| Formula | Space group | Functional | ΔH_f [eV/atom] |
|---|---|---|---|
| Zr6N | P-31m | hybrid DFT (HSE06) | -0.6 |
| Ag4IrCu | I422 | rev-vdW-DF2 | 0.4 |